Q: What does r2SCAN meta-GGA give for the (310) surface of Fe₃Ni [P4/mmm, no. 123]?
A: The γ_surf is 2.58 J m-2.

Task: estimate the r²SCAN+rVV10 result for the (101̄7) surface of CaK₂Te₅Y₂ [R3m, no. 160].
Answer: γ_surf 0.50 J m-2

Task: estimate the r2SCAN meta-GGA result for the (10-11) surface of Fe2UO6 [P-31m].
Answer: γ_surf 0.97 J m-2

Task: estimate the r²SCAN+U result for the (112̄3) surface of MgO₁₆Ti₄V₇ [R3̄m, no. 166].
Answer: γ_surf 1.73 J m-2

Task: estimate the r2SCAN meta-GGA result for the (0001) surface of Zr2Nb4Mn7 [R-3m].
Answer: γ_surf 2.27 J m-2

Q: What does r2SCAN meta-GGA give for the (0001) surface of Al₆O₁₂Tc [R3̄, no. 148]?
A: The γ_surf is 1.30 J m-2.

Task: estimate the r²SCAN+rVV10 result for the (100) surface of GaSe (gallium monoselenide) [P4₂/ncm, no. 138].
Answer: γ_surf 0.27 J m-2

Task: estimate the r2SCAN meta-GGA result for the (101̄) surface of Cu₂O₁₅V₆ [C2/m, no. 12] (remark: perhaps lowered by a distortion).
Answer: γ_surf 0.66 J m-2

Task: estimate the r²SCAN+rVV10 result for the (011) surface of AgSbTe [P2/c, no. 13].
Answer: γ_surf 0.36 J m-2

Task: estimate the r2SCAN meta-GGA result for the (100) surface of Al₅Mn₂ [P4/mbm, no. 127].
Answer: γ_surf 1.45 J m-2

Q: What does r2SCAN meta-GGA give for the (022̄1) surface of Mn₃TiVZr [R3m, no. 160]?
A: The γ_surf is 2.03 J m-2.

Q: What does r2SCAN meta-GGA give for the (001) surface of brookite titanium(IV) oxide?
A: The γ_surf is 1.05 J m-2.
When TiO2 (brookite, Pbca) is measured, the mean surface energy is 1 J/m² (calorimetry).

Q: What does r²SCAN+rVV10 give for the (101̄) surface of AsS₂ [P2₁, no. 4]?
A: The γ_surf is 0.21 J m-2.

Q: What does r2SCAN meta-GGA give for the (101) surface of kesterite CZGeS?
A: The γ_surf is 0.54 J m-2.

Q: What does r²SCAN+rVV10 give for the (110) surface of ZnGeSb2 [Pna21] (remark: perhaps lowered by a distortion)?
A: The γ_surf is 0.63 J m-2.

Task: estimate the r²SCAN+U result for the (001) surface of FeF3 [P21/m] (remark: may be polar).
Answer: γ_surf 0.99 J m-2

Q: What does r²SCAN+U give for the (001) surface of BaCuFeO₅Y [P4/nmm, no. 129] (remark: may be polar)?
A: The γ_surf is 1.03 J m-2.

Q: What does r2SCAN meta-GGA give for the (211) surface of Th2HfO6 [Pbcn]?
A: The γ_surf is 1.19 J m-2.

Task: estimate the r²SCAN+rVV10 result for the (100) surface of H₆Na₃V [P2₁/c, no. 14].
Answer: γ_surf 0.48 J m-2

Q: What does r2SCAN meta-GGA give for the (130) surface of Ga2O3 [Immm]?
A: The γ_surf is 0.96 J m-2.

Task: estimate the r2SCAN meta-GGA result for the (110) surface of AgF₇HgSi [I2₁2₁2₁, no. 24] (remark: may be polar).
Answer: γ_surf 0.24 J m-2

Task: estimate the r2SCAN meta-GGA result for the (101) surface of Cr₂Ga₄Lu [I4/mmm, no. 139].
Answer: γ_surf 0.98 J m-2

Task: estimate the r2SCAN meta-GGA result for the (110) surface of antiperovskite Ca₃OSn [Pm3̄m, no. 221].
Answer: γ_surf 0.95 J m-2

Task: estimate the r2SCAN meta-GGA result for the (22-1) surface of SiB5C [C2/m].
Answer: γ_surf 3.15 J m-2